First-principles data

When Ge diffusion along the Σ5 (210)[001] symmetric tilt grain boundary in fcc Cu is calculated with PBEsol (remark: the same calculation in r2SCAN missed its lab check), the segregation energy, E_seg, with respect to the most stable bulk site in Cu (negative for attraction) is -0.41 eV.